First-principles data

- NaPt3Be2 [P4/mmm], spin-orbit: if heavy: Ziman's formula (on r2SCAN's electron-phonon coupling, with PBEsol's spin-orbit correction) temperature coefficient of the phonon-limited resistivity at 300 K (r2SCAN, with any spin-orbit correction) 0.382 % per K
- LuSn2 [Cmcm]: Ziman's formula (on r2SCAN's electron-phonon coupling, with PBEsol's spin-orbit correction) temperature coefficient of the phonon-limited resistivity at 300 K (r2SCAN, with any spin-orbit correction) 0.345 % per K
- trigonal Hf6ON2 [P-31m]: Ziman's formula (on r2SCAN's electron-phonon coupling, with PBEsol's spin-orbit correction) temperature coefficient of the phonon-limited resistivity at 300 K (r2SCAN, with any spin-orbit correction) 0.396 % per K
- tetragonal ordered Hf0.8Zr0.2C [I4/m]: Ziman's formula (on r2SCAN's electron-phonon coupling, with PBEsol's spin-orbit correction) temperature coefficient of the phonon-limited resistivity at 300 K (r2SCAN, with any spin-orbit correction) 0.508 % per K
- Sc5TeS5 [C2/m]: Ziman's formula (on r2SCAN's electron-phonon coupling, with PBEsol's spin-orbit correction) temperature coefficient of the phonon-limited resistivity at 300 K (r2SCAN, with any spin-orbit correction) 0.369 % per K
- Ge5Te6 [R-3m]: Ziman's formula (on r2SCAN's electron-phonon coupling, with PBEsol's spin-orbit correction) temperature coefficient of the phonon-limited resistivity at 300 K (r2SCAN, with any spin-orbit correction) 0.342 % per K
- Th2Ge [I4/mcm]: Ziman's formula (on r2SCAN's electron-phonon coupling, with PBEsol's spin-orbit correction) temperature coefficient of the phonon-limited resistivity at 300 K (r2SCAN, with any spin-orbit correction) 0.345 % per K
- tetragonal Hf2NbTe2 [I4/mmm]: Ziman's formula (on r2SCAN's electron-phonon coupling, with PBEsol's spin-orbit correction) temperature coefficient of the phonon-limited resistivity at 300 K (r2SCAN, with any spin-orbit correction) 0.354 % per K
- tetragonal Y3Bi2Te [I4/mmm]: Ziman's formula (on r2SCAN's electron-phonon coupling, with PBEsol's spin-orbit correction) temperature coefficient of the phonon-limited resistivity at 300 K (r2SCAN, with any spin-orbit correction) 0.348 % per K
- tetragonal BaLaPb [I4/mmm]: Ziman's formula (on r2SCAN's electron-phonon coupling, with PBEsol's spin-orbit correction) temperature coefficient of the phonon-limited resistivity at 300 K (r2SCAN, with any spin-orbit correction) 0.336 % per K
- cubic Rh7Sn [Fm-3m]: Ziman's formula (on r2SCAN's electron-phonon coupling, with PBEsol's spin-orbit correction) temperature coefficient of the phonon-limited resistivity at 300 K (r2SCAN, with any spin-orbit correction) 0.367 % per K
- trigonal Sc3PtZn2 [P-3m1]: Ziman's formula (on r2SCAN's electron-phonon coupling, with PBEsol's spin-orbit correction) temperature coefficient of the phonon-limited resistivity at 300 K (r2SCAN, with any spin-orbit correction) 0.351 % per K
- tetragonal Mg2Au [I4/mcm]: Ziman's formula (on r2SCAN's electron-phonon coupling, with PBEsol's spin-orbit correction) temperature coefficient of the phonon-limited resistivity at 300 K (r2SCAN, with any spin-orbit correction) 0.357 % per K
- Y3TaPd12 [P4/mmm]: Ziman's formula (on r2SCAN's electron-phonon coupling, with PBEsol's spin-orbit correction) temperature coefficient of the phonon-limited resistivity at 300 K (r2SCAN, with any spin-orbit correction) 0.355 % per K
- CsCl-type LiHg [Pm-3m]: Ziman's formula (on r2SCAN's electron-phonon coupling, with PBEsol's spin-orbit correction) temperature coefficient of the phonon-limited resistivity at 300 K (r2SCAN, with any spin-orbit correction) 0.348 % per K
- Y4HfN5 [I4]: Ziman's formula (on r2SCAN's electron-phonon coupling, with PBEsol's spin-orbit correction) temperature coefficient of the phonon-limited resistivity at 300 K (r2SCAN, with any spin-orbit correction) 0.453 % per K